{"formula": "ordered AlP0.5As0.5", "sg": "P3m1", "xc": "SevenNet-0 (machine-learned potential)", "shear modulus (Hill average) [GPa]": 35.69, "Young's modulus (Hill average) [GPa]": 93.22, "elastic constant C11 [GPa]": 132.9, "elastic constant C12 [GPa]": 56.49, "elastic constant C13 [GPa]": 50.22, "elastic constant C33 [GPa]": 140.9}